First-principles data

Task: estimate the CCSD(T)//ωB97X-D3(BJ) result for the gas-phase dissociative ionization e⁻ + MgCl(OMe) → Mg(OMe)⁺ + Cl + 2 e⁻ (remark: not checked against measurements).
Answer: thermochemical reaction threshold ΔE(0 K) 12.12 eV

Q: What does ωB97M-V//ωB97X-D3(BJ) give for the gas-phase dissociative electron attachment e⁻ + MoF5(NHMe) → MoF5⁻ + NHMe (remark: not checked against measurements; far from the other functionals)?
A: The thermochemical reaction threshold ΔE(0 K) is -1.37 eV.